Simulation summary

## thallium cobalt trichloride (TlCoCl₃) in P6₃/mmc, -1.6% biaxial strain in the (10-10) plane
LDA+U results
mean density of states in a window of roughly ±0.2 eV centred on EF: 0.461 states/eV per atom
spin polarization near the Fermi level: -99.99 %
largest on-site spin moment: 2.522 μB

## MgPtCuIn in F-43m
MS2 results
mean density of states in a window of roughly ±0.2 eV centred on EF: 0.292 states/eV per atom
average vF: 11.37 10⁵ m/s

## Ga3PSb2 in P3m1, at 0.5 GPa
DFT-r2SCAN results
mean density of states in a window of roughly ±0.2 eV centred on EF: 0.029 states/eV per atom

## SrMg₂InSn in I4mm
MS1 results
mean density of states in a window of roughly ±0.2 eV centred on EF: 0.257 states/eV per atom

## Gd₃AlC in Pm3̄m, -1.2% biaxial strain in the (001) plane
DFT (LDA) results
mean density of states in a window of roughly ±0.2 eV centred on EF: 0.551 states/eV per atom
spin polarization near the Fermi level: -16.31 %
largest on-site spin moment: 6.934 μB

## Mg₃GeN in Pm3̄m
DFT (LDA) results
mean density of states in a window of roughly ±0.2 eV centred on EF: 0.551 states/eV per atom

## HfTi₃C₂N₂ in P4/mmm
DFT-HSE06 results
mean density of states in a window of roughly ±0.2 eV centred on EF: 0.265 states/eV per atom

## trinickel carbide (Ni₃C) in R3̄c, +1% biaxial strain in the (10-10) plane
SG4 results
mean density of states in a window of roughly ±0.2 eV centred on EF: 0.659 states/eV per atom
strain energy per atom: 1.573 meV per atom
⟨σ∥⟩ (tension positive): 2.687 GPa

## Hf₂AlB₆ in P6/mmm
DFT-HSE06 results
mean density of states in a window of roughly ±0.2 eV centred on EF: 0.120 states/eV per atom
GH: 200.5 GPa
Young's modulus (Voigt–Reuss–Hill average): 471.3 GPa
elastic modulus C11: 567.9 GPa
elastic modulus C12: 103.0 GPa
elastic modulus C13: 117.4 GPa

## ThCr2Si2-type BaRh2As2 in I4/mmm
DFT-HSE06 results
mean density of states in a window of roughly ±0.2 eV centred on EF: 0.444 states/eV per atom

## InAlSe2Te in Cm, -1.6% biaxial strain in the (001) plane
r²SCAN+rVV10 results
mean density of states in a window of roughly ±0.2 eV centred on EF: 0.071 states/eV per atom
strain energy per atom: 5.398 meV per atom
⟨σ∥⟩ (tension positive): -2.103 GPa

## BaAgZn₆ in P4/mmm
DFT-PBEsol results
remark: doubtful
mean density of states in a window of roughly ±0.2 eV centred on EF: 0.478 states/eV per atom

## TaTiC in Pmmn
DFT-r2SCAN results
mean density of states in a window of roughly ±0.2 eV centred on EF: 0.574 states/eV per atom
intraband plasma frequency ωp (isotropic average): 4.206 eV
ρ0λ averaged over transport directions: 11.48 10⁻¹⁶ Ω m²

## Ti₂N₂S in P3̄m1
DFT (LDA) results
mean density of states in a window of roughly ±0.2 eV centred on EF: 0.061 states/eV per atom

## Hf₂TaN₂ in R3̄m
DFT-r2SCAN results
mean density of states in a window of roughly ±0.2 eV centred on EF: 0.331 states/eV per atom
intraband plasma frequency ωp (isotropic average): 5.199 eV
ab-plane unscreened plasma frequency: 4.277 eV
intraband plasma frequency ωp (E ∥ c): 6.671 eV
ρ0λ averaged over transport directions: 11.73 10⁻¹⁶ Ω m²
bulk resistivity × MFP, basal plane: 16.10 10⁻¹⁶ Ω m²

## Ta₂HfAsP₂ in Amm2
DFT-r2SCAN results
mean density of states in a window of roughly ±0.2 eV centred on EF: 0.591 states/eV per atom
intraband plasma frequency ωp (isotropic average): 3.176 eV
ρ0λ averaged over transport directions: 17.76 10⁻¹⁶ Ω m²